{"compound": "GaN", "system": "B incorporated on the Ga sublattice paired with Sc incorporated on the Ga sublattice, charge 0, Cs symmetry", "method": "RPBE at r2SCAN's lattice", "average distance between the defect B atom and 3 neighboring N atoms [Å]": 1.628}